r²SCAN run on W substituting for Ni at the Σ9 (221)[1-10] symmetric tilt grain boundary in CsCl-type NiAl, substituting for Ni 2.7 Å from the boundary plane, one solute atom per 0.74 nm² (remark: not checked against measurements) finished: energy change on moving the solute from a substitutional site in bulk NiAl to the segregation site = 0.18 eV
r2SCAN+rVV10 run on Ge dangling bond backed by two O and one Ge near the GeO₂/Ge(001) interface (model 2), 1.1 Å into the amorphous GeO2 from interface 1, total charge 0, reaction: Ge• + HCl → Ge-Cl + H (remark: one path at one site in one model; the released atom ends up bonded, not free; may include a change elsewhere in the stack; the start is hardly a minimum; not checked against measurements) finished: forward energy barrier = 0.01 eV
r2SCAN ΔSCF on r2SCAN+rVV10 geometries run on clean β-Si₃N₄(10-10) surface, Cl atom (in Cl2Zr; bonded to Zr, and to Si of the surface) of reacted ZrCl4 (split into Cl2Zr (on N and Si) and 2 × Cl (on Si)), areal coverage of 0.76 per square nanometer (remark: its lab check passed, but had no case like this; other products may be lower) finished: Cl 2p3/2 BE (vs. E_vac of the adsorbate-free surface, one-point calibration to experiment) = 206.54 eV
HSE06 run on Zn_Al point defect close to the interface of amorphous Al₂O₃ on amorphous InGaZnO₄, 4.9 Å from interface 2 in a-Al₂O₃, coordinated by 5 O (remark: one site in one model) finished: net magnetic moment (spin only) in charge state +1 = 0.00 μ_B, length of the shortest bond formed by the Zn atom, with O, charge state +1 = 1.853 Å, IAO partial charge on Zn (charge state +1) = 1.56 e
harmonic transition-state theory on r2SCAN+rVV10//rev-vdW-DF2 run on reaction of adsorbed RhCl(CO)₂ with adsorbed AlH₂ to form adsorbed Rh(CO)₂ and AlH₂Cl on Rh(111) (remark: the same calculation in rev-vdW-DF2 missed its lab check on barriers; a bond is so stretched that an adsorbate may be little more than its pieces; a ligand is bound by another atom than usual; the barrier may be far too high, as the path may not begin at the reactant's lowest pose; only an estimate, as no saddle converged; the slab's lower magnetic state isn't used; further bonds break past the saddle) finished: log10 k_b (s⁻¹ per site, unit coverages) at 300 °C = -1.0
transition-state theory with Eckart tunneling on ωB97M-V//ωB97X-D3(BJ) run on the gas-phase protolysis Si(CH3)4 + HI → SiI(CH3)3 + CH4 (remark: this method missed its lab check on rates) finished: log₁₀ of the second-order rate constant (cm³ molecule⁻¹ s⁻¹) in the infinite-pressure limit at 100 °C = -31.8, log₁₀ of the second-order rate constant (cm³ molecule⁻¹ s⁻¹) in the infinite-pressure limit at 200 °C = -27.8, log₁₀ of the second-order rate constant (cm³ molecule⁻¹ s⁻¹) in the infinite-pressure limit at 300 °C = -25.1, log₁₀ of the second-order rate constant (cm³ molecule⁻¹ s⁻¹) in the infinite-pressure limit at 400 °C = -23.2
r2SCAN on HSE06 geometries run on 4H-SiC in P63mc, Pd on Si's site, 4H polytype, charge +1, spin 1/2, on the hexagonal site of Si, about C3v symmetry, nucleus: C with 3 Si at 1.88 to 1.90 Å and 1 Pd at 2.02 Å, 3.38 Å from the atom with the most spin, mean of 3 alike finished: atomic spin population (Voronoi partitioning) = 0.050 electrons
r2SCAN ΔSCF on r2SCAN+rVV10 geometries run on clean (100) surface of TiN, C atom (bonded to O and S, and to N of the surface) of intact adsorbed COS, areal coverage of 0.86 per square nanometer (remark: not checked against measurements) finished: C 1s BE shift (adsorbate-free surface WF added, ref. C bound to O and S in COS gas) = -5.77 eV, initial-state part of the C 1s shift (relative to C bonded to O and S in gaseous COS, after adding the adsorbate-free surface's work function) = -1.37 eV, final-state (screening) part of the C 1s shift (relative to C bonded to O and S in gaseous COS, after adding the adsorbate-free surface's work function) = -4.40 eV